Computed values

| Compound | Space group | Functional | Direct-transition absorption onset at α = 1 × 10⁴ cm⁻¹ [eV] | Calculated excess of the optical onset over the energy gap [eV] | Direct-transition absorption onset at α = 10 × 10⁴ cm⁻¹ [eV] | α_direct at λ = 589 nm [per μm] | Ideal solar cell efficiency for a 0.5 μm thick absorber with direct absorption only [%] |
|---|---|---|---|---|---|---|---|
| monoclinic Na2Si2O5 | No. 14 | r2SCAN shifted to the HSE06 gap | 6.57 | 0.19 | 8.13 | 0.00 | 0.0 |
| hexagonal Cs3TaF8 | No. 186 | r2SCAN shifted to the HSE06 gap | 6.35 | 0.15 | 8.61 | 0.00 | 0.0 |